| compound | space group | case | method | remark | result |
|---|---|---|---|---|---|
| As3P4Sb | P1 | - | PBE+D3(BJ) | - | density 4.766 g/cm³; mean distance to the nearest neighbour 2.395 Å; lattice constant a 5.530 Å; lattice constant b 5.532 Å; lattice constant c 5.709 Å; mean distance from As to its 3 nearest neighbours 2.388 Å |
| BiSb2ScTe6 | - | Sb-site Pb (Pb(Sb)) (site 1 of 2) in a sheet, 1/4 substitution | PBEsol | doubtful: the moment doesn't fit the electron count, so bands are partly filled on this k-mesh | theoretical widest gap near the Fermi level 0.817 eV; theoretical gap between filled and empty levels 0.000 eV |